Ba2LaRuO6 (R-3), As substituting for O, 1 in 18 by DFT-r2SCAN (remark: not the ground state) → energy of substitution 5.33 eV